Computed values

molybdenum substituted for silicon at the (131) twin boundary in C54-structured TiSi2, areal solute density 1/0.73 nm⁻², indices referred to a cell with a < b < c / r²SCAN (remark: not checked against measurements; the solute relaxes over 1 Å off that site) / E_seg at the most stable segregation site, relative to a substitutional site in bulk TiSi2 (negative if bound) -1.08 eV
elemental rhodium (Rh) in Fm-3m, No. 225, manganese impurity atom on the (111) facet, unreconstructed stepped (332) surface, 12.3 Å wide terraces, close-packed B steps with triangular microfacets, decorated with one Mn adatom every 8.0 Å along the edge / GGA-PBEsol (remark: converged only to about 0.04 eV) / change in work function (Φ − Φ_clean) -0.09 eV